DFT results

## Nb2Se6Sn3Ta in P-62m
GGA-PBEsol results
formation energy from the elements: -0.7 eV per atom